Simulation summary

NaTl2PS4 (I-42m)
functional: r²SCAN+rVV10
mean Bader charge (Na): 0.86 e
mean Bader charge (Tl): 0.61 e
mean Bader charge (P): 1.48 e
mean Bader charge (S): -0.89 e

La2Zn17 (R-3m)
functional: r²SCAN
mean Bader charge (La): 1.39 e
mean Bader charge (Zn): -0.16 e

LaScCu2 (R-3m)
functional: r²SCAN
mean Bader charge (La): 1.27 e
mean Bader charge (Sc): 1.30 e
mean Bader charge (Cu): -1.28 e

Ni(CH3O2N2)2·2H2O (C2/c)
functional: r²SCAN+U+rVV10
mean Bader charge (Ni): 1.32 e
mean Bader charge (C): 2.19 e
mean Bader charge (O): -1.28 e
mean Bader charge (N): -0.84 e
mean Bader charge (H): 0.53 e

CuAs (P6_3/mmc)
functional: r²SCAN
mean Bader charge (Cu): 0.22 e
mean Bader charge (As): -0.22 e

CrZn5 (Cmmm)
functional: r²SCAN
mean Bader charge (Cr): 0.58 e
mean Bader charge (Zn): -0.12 e

C3H6BiI2NS2 (C2/c)
functional: r²SCAN+rVV10
mean Bader charge (N): -1.28 e
mean Bader charge (H): 0.07 e
mean Bader charge (Bi): 1.28 e
mean Bader charge (C): 0.28 e
mean Bader charge (S): -0.14 e
mean Bader charge (I): -0.48 e

LiNbFeGe (F-43m)
functional: r²SCAN
mean Bader charge (Li): 0.82 e
mean Bader charge (Nb): 0.81 e
mean Bader charge (Fe): -0.76 e
mean Bader charge (Ge): -0.87 e

Bi3ScCr2O12 (C2/c)
functional: r²SCAN
mean Bader charge (Bi): 2.07 e
mean Bader charge (Sc): 2.12 e
mean Bader charge (Cr): 2.20 e
mean Bader charge (O): -1.06 e

ordered Cs2Te0.8Se0.2 (I4/m)
functional: r²SCAN+rVV10
mean Bader charge (Cs): 0.74 e
mean Bader charge (Te): -1.47 e
mean Bader charge (Se): -1.49 e

TiVMoMn (P4mm)
functional: r²SCAN
mean Bader charge (Ti): 1.05 e
mean Bader charge (V): 0.57 e
mean Bader charge (Mo): -0.99 e
mean Bader charge (Mn): -0.64 e

K3NpO2F5 (I4_1/amd)
functional: r²SCAN+U
mean Bader charge (K): 0.90 e
mean Bader charge (Np): 3.04 e
mean Bader charge (O): -0.93 e
mean Bader charge (F): -0.78 e

HoPt2 (Fd-3m)
functional: r²SCAN
mean Bader charge (Ho): 1.67 e
mean Bader charge (Pt): -0.83 e

Sc6RuCu5 (Cmmm)
functional: r²SCAN
mean Bader charge (Sc): 1.49 e
mean Bader charge (Ru): -2.02 e
mean Bader charge (Cu): -1.39 e

CsYMnS3 (Cmcm)
functional: r²SCAN+rVV10
mean Bader charge (Cs): 0.82 e
mean Bader charge (Y): 2.01 e
mean Bader charge (Mn): 1.12 e
mean Bader charge (S): -1.32 e

GeP2 (Pbam)
functional: r²SCAN+rVV10
mean Bader charge (Ge): 0.66 e
mean Bader charge (P): -0.33 e

beta′-As2Te3 (P21/m)
functional: r²SCAN+rVV10
mean Bader charge (As): 0.19 e
mean Bader charge (Te): -0.13 e

K2UZr2Se6 (C2/m)
functional: r²SCAN+rVV10
mean Bader charge (K): 0.81 e
mean Bader charge (U): 1.84 e
mean Bader charge (Zr): 1.92 e
mean Bader charge (Se): -1.22 e

YRh6Ga5 (Cmmm)
functional: r²SCAN
mean Bader charge (Y): 1.60 e
mean Bader charge (Rh): -0.72 e
mean Bader charge (Ga): 0.55 e

C17H16O4S2 (C2/c)
functional: r²SCAN+rVV10
mean Bader charge (C): -0.07 e
mean Bader charge (H): 0.08 e
mean Bader charge (O): -1.37 e
mean Bader charge (S): 2.66 e

Sc2(TeO3)3 (P2_1/c)
functional: r²SCAN
mean Bader charge (Sc): 2.16 e
mean Bader charge (Te): 2.38 e
mean Bader charge (O): -1.28 e

Li2AgLaI6 (R3)
functional: r²SCAN+rVV10
mean Bader charge (Li): 0.91 e
mean Bader charge (Ag): 0.40 e
mean Bader charge (La): 1.88 e
mean Bader charge (I): -0.68 e

Sc3ZrC2S2 (P3m1)
functional: r²SCAN
mean Bader charge (Sc): 1.75 e
mean Bader charge (Zr): 1.93 e
mean Bader charge (C): -2.18 e
mean Bader charge (S): -1.40 e

RbKTl2I4 (P2/m)
functional: r²SCAN+rVV10
mean Bader charge (Rb): 0.81 e
mean Bader charge (K): 0.83 e
mean Bader charge (Tl): 0.60 e
mean Bader charge (I): -0.71 e